1. amorphous HfO2 film surface with an areal OH density of 6.7/nm², reaction O-H* + HfCpCl3 → O-HfCl3* + CpH (HfCpCl3 = trichloro(cyclopentadienyl)hafnium) at a full inhibitor layer of (dimethylamino)trimethylsilane (bound by SiMe3(NMe2) + H* → SiC3H9* + C2H7N; 2.5 per nm²), less one molecule per cell,, 1.19 nm² supercell: r2SCAN+rVV10 (remark: not checked against measurements; one patch of a glass that a learned potential made) transition-state energy referenced to the reactants at infinite separation -0.05 eV, surface reaction barrier starting from the adsorbed state 1.23 eV, change in transition-state energy on inhibition, inhibited minus uninhibited, most favourable site on each surface 1.18 eV, energy change of reaction from isolated reactants to adsorbed products -0.47 eV, reaction energy from the separated reactants to the separated products -0.40 eV
2. gas-phase dissociative ionization e⁻ + GaMe2(SMe) → GaMe(SMe) + CH3⁺ + 2 e⁻: PBE0-D3(BJ)//ωB97X-D3(BJ) (remark: not checked against measurements) minimum energy thermochemically required for the reaction at 0 K 13.06 eV
3. low-density amorphous structure of InGaZnO4 at 4.75 grams per cubic centimetre, O atom (bonded to 2 In and 1 Ga; 3.62 Å from the defect) at interstitial H (charge -1; as a hydroxyl; nearest metals Zn at 2.4 Å, In at 2.7 Å, In at 2.8 Å, Zn at 2.9 Å and In at 2.9 Å): LAK on r2SCAN geometries (remark: such values missed their lab check; a learned potential made the glass; metals trap two of the electrons, and in HSE06 such forms are almost never as stable as charge +1; includes a lasting rearrangement of the glass) electric quadrupole coupling constant C_Q of the O-17 nucleus 4.28 MHz
4. dissociative electron attachment to gas-phase SnClBr3 yielding Br⁻ and SnClBr2: ωB97M-V//ωB97X-D3(BJ) (remark: not checked against measurements) minimum energy thermochemically required for the reaction at 0 K -0.33 eV
5. thermal ALD of NiSi on Ni/Si-terminated NiSi(111) from Ni(iPr-amd)2, then SiH2Cl2, doses: 10 Pa for 2 s then 100 Pa for 10 s, with 5 s purges, iPr-amd: N,N'-diisopropylacetamidinate: a mean-field microkinetic model on optB88-vdW//rev-vdW-DF2 (worse than guessing on published processes) (remark: this model missed its lab check; growth from the precursor alone may be false; the precursor already loosens a ligand as it lands; the model has no sink for the precursor's carbon, so any that stays limits growth; some by-products' volatility is assumed; no growth of NiSi, with solid C favoured; that may be false, as this functional puts deposition too far uphill) net Ni GPC at 200 °C 0.00 atoms/nm², net Si GPC at 200 °C 0.00 atoms/nm², net Ni GPC at 300 °C 0.00 atoms/nm², net Si GPC at 300 °C 0.00 atoms/nm²
6. the gas-phase reaction BiH2(NMe2) → BiH + HNMe2: transition-state theory on ωB97M(2)//PBE0-D3(BJ) (remark: not checked against measurements; the products need a change of spin) log10 k_uni (s⁻¹) in the high-pressure limit at 200 °C -2.1, log10 k_uni (s⁻¹) in the high-pressure limit at 300 °C 0.6, log10 k_uni (s⁻¹) in the high-pressure limit at 400 °C 2.5
7. the reaction CH3NH2* → CH2NH2* + H* on Si-terminated tetragonal WSi2(112): rev-vdW-DF2 r(C···H) of the scissile bond in the transition structure 2.38 Å, imaginary frequency of the transition state (magnitude, rigid slab) 58 cm-1, net charge on the adsorbate at the saddle point (Bader partitioning) -0.14 e, ZPVE correction to the forward barrier height -0.20 eV
8. gaseous Ti(NMe2)(OH)3, name: (dimethylamido)trihydroxotitanium: PBE0-D3(BJ)//ωB97X-D3(BJ) (remark: not checked against measurements) vertical IP 8.24 eV, adiabatic ionization energy (AIE) 7.39 eV, AEA 0.34 eV, anion VDE 1.05 eV
9. carbon–bromine neutral-atom pair in isolation, most stable electronic state found, E = 0 for the dissociated atoms: scalar-relativistic CCSD(T) (remark: not checked against measurements) interatomic potential energy U(r) at r = 0.9 Å 63.60 eV, interatomic potential energy U(r) at r = 1 Å 37.35 eV, interatomic potential energy U(r) at r = 1.1 Å 20.76 eV, interatomic potential energy U(r) at r = 1.2 Å 10.50 eV, interatomic potential energy U(r) at r = 1.3 Å 4.259 eV, interatomic potential energy U(r) at r = 1.4 Å 0.558 eV
10. hydroxylated α-Al2O3(0001), with 15.3 bridging OH per nm², band of the bend of OH bonded to two Al (mixed with the rock of CH3 bonded to Si; the 2nd highest in wavenumber of 3 such; 2 modes per cell) at the reacting site after the step O-H* + SiMe3Cl → O-SiMe3* + HCl, 1.4 nm² cell: HSE06-D3(BJ) (remark: such values missed their lab check in r2SCAN+rVV10; the product may have lower forms) harmonic vibrational frequency (intensity-weighted average) 864 cm-1
11. In-Ga-Zn oxide (amorphous, 2:1:3 metal atomic ratio), O atom (bonded to 2 In and 1 Zn; 2.09 Å from the defect) at interstitial H (charge -1; as a hydroxyl; nearest metals Zn at 2.5 Å, Zn at 2.5 Å, Zn at 2.6 Å, In at 2.7 Å and In at 2.7 Å): DFT-r2SCAN (remark: not checked against measurements; a learned potential made the glass; metals trap two of the electrons, and in HSE06 such forms are almost never as stable as charge +1; includes a lasting rearrangement of the glass; without the cell's charged background, about 0.2 eV higher per unit of positive charge; with the core hole its sign may differ) initial-state O 1s core-level shift (CLS) from the mean O binding energy in the defect-free film -0.25 eV, O 1s binding energy shift in the initial-state approximation, relative to the same atom without the defect -0.08 eV
12. the gas-phase reaction Al(CH3CH(CH2)CH3)2Br → Al(CH3CH(CH2)CH3)Br + CH3CH(CH2)CH3: r2SCAN+rVV10//PBE0-D3(BJ) (remark: not checked against measurements) reaction enthalpy at 298 K 297.7 kJ/mol